Calculated properties

| Formula | Space group | Functional | Remark | Maximum on-site magnetic moment [μB] | Spontaneous magnetization [T] | Energy of the lowest non-ferromagnetic order relative to the ferromagnetic state [meV per magnetic atom] |
|---|---|---|---|---|---|---|
| LaNiCm2O6 | No. 2 | r2SCAN | - | 6.24 | 0.00 | -38 |
| CrF6Na2 | No. 136 | r2SCAN | the magnetic order is undecided | 1.61 | 0.20 | 0.0 |